DFT results

gaseous GaMe3(SMe2)⁺, doublet, cation of: (dimethyl sulfide)trimethylgallium / ωB97X-D3(BJ) / Hirshfeld charge of the gallium atom: 0.47 e / least positive methyl ligand charge (Hirshfeld): -0.07 e / most positive sum of stockholder (Hirshfeld) atomic charges over one methyl ligand: 0.22 e / Hirshfeld charge on the dimethyl sulfide ligand: 0.46 e / Hirshfeld spin population on the Ga atom: 0.13 / lowest net spin N_α − N_β on one Me ligand (Hirshfeld partitioning): 0.04
gaseous GaCl(OEt)⁻, singlet, anion of: chloro(ethoxo)gallium / ωB97X-D3(BJ) / Hirshfeld charge of the gallium atom: -0.03 e / Hirshfeld charge of the chlorine atom: -0.47 e / Hirshfeld charge on the ethoxy ligand: -0.49 e
gaseous Ga(C5Me5)⁺, doublet, cation of: (pentamethylcyclopentadienyl)gallium / ωB97X-D3(BJ) (remark: a structure keeps a stray imaginary mode) / Hirshfeld charge of the gallium atom: 0.46 e / Hirshfeld charge on the pentamethylcyclopentadienyl ligand: 0.54 e / Hirshfeld spin population on the Ga atom: 0.08 / Hirshfeld spin population on the pentamethylcyclopentadienyl ligand: 0.93
gaseous Ga(MeCp)Me2⁻, doublet, anion of: dimethyl(methylcyclopentadienyl)gallium / ωB97X-D3(BJ) / Hirshfeld charge of the gallium atom: 0.17 e / Hirshfeld charge on the MeCp ligand: -0.57 e / least positive methyl ligand charge (Hirshfeld): -0.31 e / most positive sum of stockholder (Hirshfeld) atomic charges over one methyl ligand: -0.29 e / Hirshfeld spin population on the Ga atom: 0.65 / MeCp spin population (Hirshfeld): 0.16
gaseous GaCl2(NH2)⁻, doublet, anion of: amidodichlorogallium / ωB97X-D3(BJ) / Hirshfeld charge of the gallium atom: 0.15 e / charge on each chlorine atom by Hirshfeld partitioning: -0.41 e / sum of Hirshfeld atomic charges in the amido ligand: -0.32 e / Hirshfeld spin population on the Ga atom: 0.71 / per-atom Cl Hirshfeld spin population: 0.10 / Hirshfeld spin population of the amido group: 0.09
gaseous GaF2I⁻, doublet, anion of: difluoroiodogallium / ωB97X-D3(BJ) / Hirshfeld charge of the gallium atom: 0.19 e / charge on each fluorine atom by Hirshfeld partitioning: -0.40 e / Hirshfeld charge of the iodine atom: -0.39 e / Hirshfeld spin population on the Ga atom: 0.70 / per-atom F Hirshfeld spin population: 0.07 / Hirshfeld spin population on the I atom: 0.17
gaseous Ga(NEtMe)2⁻, singlet, anion of: bis(ethylmethylamido)gallium / ωB97X-D3(BJ) / Hirshfeld charge of the gallium atom: -0.07 e / least positive Hirshfeld charge on one ethylmethylamido ligand: -0.47 e / most positive Hirshfeld charge on one ethylmethylamido ligand: -0.46 e
gaseous GaH(AsH3)⁺, doublet, cation of: (arsine)hydridogallium / ωB97X-D3(BJ) / Hirshfeld charge of the gallium atom: 0.54 e / q_Hirshfeld(terminal H on central Ga): -0.04 e / Hirshfeld charge on the arsine ligand: 0.50 e / Hirshfeld spin population on the Ga atom: 0.71 / spin population (Hirshfeld) of the terminal hydrogen attached to the central gallium: 0.15 / Hirshfeld spin population on the arsine ligand: 0.14
gaseous GaCl2(OMe)⁻, doublet, anion of: dichloro(methoxo)gallium / ωB97X-D3(BJ) / Hirshfeld charge of the gallium atom: 0.20 e / charge on each chlorine atom by Hirshfeld partitioning: -0.39 e / total Hirshfeld charge of the OCH₃ ligand: -0.43 e / Hirshfeld spin population on the Ga atom: 0.73 / per-atom Cl Hirshfeld spin population: 0.10 / integrated spin density on the MeO moiety (Hirshfeld partitioning): 0.07
gaseous Ga(acac)3⁻, doublet, anion of: tris(acetylacetonato)gallium / ωB97X-D3(BJ) / Hirshfeld charge of the gallium atom: 0.61 e / least positive Hirshfeld charge on one acetylacetonato ligand: -0.92 e / most positive Hirshfeld charge on one acetylacetonato ligand: -0.34 e / Hirshfeld spin population on the Ga atom: 0.01 / lowest Hirshfeld spin population on one acetylacetonato ligand: 0.00 / highest Hirshfeld spin population on one acetylacetonato ligand: 0.97
gaseous GaCl(NMe2)2⁻, doublet, anion of: chlorobis(dimethylamido)gallium / ωB97X-D3(BJ) / Hirshfeld charge of the gallium atom: 0.20 e / Hirshfeld charge of the chlorine atom: -0.41 e / sum of Hirshfeld atomic charges within each NMe2 ligand: -0.39 e / Hirshfeld spin population on the Ga atom: 0.68 / Hirshfeld spin population on the Cl atom: 0.08 / Hirshfeld spin on each dimethylamide ligand: 0.13
gaseous GaH(OH)2⁻, doublet, anion of: hydridodihydroxogallium / ωB97X-D3(BJ) / Hirshfeld charge of the gallium atom: 0.01 e / q_Hirshfeld(terminal H on central Ga): -0.20 e / lowest Hirshfeld group charge among the hydroxyl ligands: -0.41 e / maximum Hirshfeld group charge q(OH) of an individual hydroxo ligand: -0.39 e / Hirshfeld spin population on the Ga atom: 0.74 / spin population (Hirshfeld) of the terminal hydrogen attached to the central gallium: 0.10